Crystal	System	Functional	Remark	Result
interstitial N in the Ru(0001) subsurface	the most weakly bound atom of an adsorbed layer of 10.5 N atoms/nm² (6 per cell), with the others left on the surface, most stable site 2.15 to 4.3 Å deep	rev-vdW-DF2	-	N z-coordinate relative to the top atoms of the clean slab (positive towards vacuum) -3.03 Å; shortest d(N–Ru) 1.99 Å; nearest-neighbor N–N distance between this atom and the rest of the layer 4.57 Å; net Bader charge of N -1.02 e
N in place of one Mo atom in the top plane of the stepped Mo(321) surface	N relaxes off the site	rev-vdW-DF2	metastable, as the impurity lies lower away from the site	N z-coordinate relative to the top atoms of the clean slab (positive towards vacuum) -0.17 Å; N displacement from the ideal lattice site 1.41 Å; shortest d(N–Mo) 2.03 Å; net Bader charge of N -1.27 e; largest atomic displacement in the host lattice 0.30 Å